Calculated properties

DFT (r2SCAN) gives cubic Rb2KIrO6 (Fm-3m) an energy at which optical absorption first reaches 10 per micrometre of 1.486 eV, a spectral reflectance at 589 nm of 59.57 %, a n at 589 nm of 2.240, an extinction coefficient κ (λ = 589 nm) of 3.415, a n at 193 nm of 2.477 and an extinction coefficient κ (λ = 193 nm) of 0.125.

EV93 predicts that Al5PSb4 (I-4) has a calculated minimum direct band gap of 1.948 eV.

DFT (LDA) predicts that trigonal Zr2RuN3 (P-3m1) has a DOS near EF (about ±0.2 eV) of 0.315 states/eV per atom.

DFT (PBEsol) gives Zn3HgSn8 (Pm-3m) (remark: without LO-TO splitting) a maximum zone-center phonon frequency (no LO-TO splitting) of 141 cm-1.

WC gives tetragonal Zr5VAu2 (P-4m2) (remark: not the ground state; doubtful: it includes the strain energy of another functional's geometry) a formation energy of -0.30 eV per atom.

hybrid DFT (HSE06) gives cubic MnPb (P2_13) a lowest q = 0 optical phonon frequency ν_opt (minus sign if imaginary) of 23.33 cm-1.

hybrid DFT (HSE06) gives rhombohedral Cs2RbRhF6 (R-3) (+2.25% shear, axes [11-20] and [0001]) a calculated band gap Eg of 4.70 eV.

DFT (r2SCAN) predicts that orthorhombic InGaPSb (Pmm2) (under biaxial strain of +1% in the (100) plane) has a lowest q = 0 optical phonon frequency ν_opt (minus sign if imaginary) of 58.56 cm-1, a mean phonon thermal conductivity κph at a temperature of 300 K of 18.64 W m⁻¹ K⁻¹ and a mean phonon thermal conductivity κph at room temperature, excluding phonon-isotope scattering of 18.93 W m⁻¹ K⁻¹.

DFT (LDA) gives rhombohedral Ti2Pt2GeSn (R3m) a volume per atom of 17.9 Å^3/atom.

DFT (PBEsol) predicts that cubic Cu3TaS4 (P-43m) has a lowest q = 0 optical phonon frequency ν_opt (minus sign if imaginary) of 43.20 cm-1.

rVV10 predicts that ZrPtS4 (Cm) has a bulk modulus B0 of 45 GPa.

rVV10 gives GeVTe3 (R-3) (on the lattice of GeCrTe3) a net spin moment of 0.40 Bohr magnetons per atom.

r2SCAN+SOC gives tetragonal TiAg2Sb (P4/mmm) a DOS near EF (about ±0.2 eV) of 0.570 states/eV per atom and a Fermi velocity averaged over the Fermi surface of 3.873 10⁵ m/s.

rVV10 predicts that orthorhombic ScV3O4Cl4 (Fmm2) has a DOS near EF (about ±0.4 eV) of 0.489 states/eV per atom, a spin polarization near EF of 99.98 %, a highest spin moment of any atom of 1.625 Bohr magnetons and an alloy formation enthalpy from the Pmmn parent compounds ScOCl and VOCl of 7.922 meV atom⁻¹.

DFT (PBEsol) predicts that monoclinic CdHg3Se2STe (Cm) has a volume per atom of 29.1 Å^3/atom.

HSE12s+SOC predicts that Sc2HfCu (P4/mmm) has a calculated band gap Eg of 0.00 eV.